Calculated properties

| formula | system | theory | remark | ionization potential [eV] |
|---|---|---|---|---|
| BiTeCl | nanosheet | PBE+D3 | doubtful | 6.0 |
| BiSbSTe$_2$ | nanosheet, both in-plane lattice constants changed by +1.5% | PBE | doubtful | 5.3 |
| SnSSe | nanosheet, uniaxial strain ε$_{yy}$ = +0.75%, y in-plane and ⊥ shortest lattice vector | PBE | doubtful | 6.4 |
| InGaSe2 | sheet, +0.8% uniaxial strain along a shortest lattice vector | HSE03 | doubtful | 6.2 |
| Ge5SnO6 | sheet | PBE | doubtful | 5.4 |
| BiAgCl$_4$ | nanosheet, uniaxially strained by +1% along a shortest lattice vector | PBE | - | 6.6 |
| PbSnO2 | sheet, +1% biaxial strain in its plane | PBE | doubtful | 5.5 |
| TiZrHf$_2$N$_4$Br$_4$ | nanosheet | HSE06 | doubtful | 7.1 |